Computed values

When the F–Zr complex (F$_{O}$–Zr$_{Y}$) in cubic yttrium oxide (Ia-3) (charge +1, spin 1/2, on the Y site with 6 O at a mean 2.28 Å, about C1 symmetry, nucleus: Y with 6 O at 2.25 to 2.34 Å, 3.48 Å from the atom with the most spin) is calculated with PBEsol on HSE06 geometries (remark: hardly checked against measurements for such a metal; the isotropic part lacks core polarization), the isotropic ⁸⁹Y hyperfine coupling a is -10.1 MHz and the axial ⁸⁹Y hyperfine coupling b (A∥ = a + 2b) is -0.32 MHz.
When the C–Y complex (C$_{O}$–Y$_{Zr}$) in monoclinic zirconia (charge 0, spin 1/2, on the O site with 3 Zr at a mean 2.09 Å, about C1 symmetry, nucleus: Y with 6 O at 2.17 to 2.36 Å and 1 C at 2.87 Å, part of the defect, 2.87 Å from the atom with the most spin) is calculated with DD-PBE0 on HSE06 geometries (remark: the isotropic part lacks core polarization), the isotropic ⁸⁹Y hyperfine coupling a is 1.54 MHz and the axial ⁸⁹Y hyperfine coupling b (A∥ = a + 2b) is -0.19 MHz.